Simulation summary

- amorphous Zn2SiO4, reaction Si-O + H2O → Si-OH + H-O of one molecule with one Si-O bond, at one 1.65 Å bond picked as typical, with the attacked Si bonded to 4 O, and the leaving O to 1 Si and 2 Zn at angles of 117° and 134° to the bond: rev-vdW-DF2 on r2SCAN+rVV10 geometries (remark: the same calculation in r2SCAN+rVV10 missed its lab check on reaction energies; a learned potential made the glass; other bonds change too; the search is unsure in glasses with a metal) energy of reaction from the separated gas molecule and glass, negative when energetically favored 0.59 eV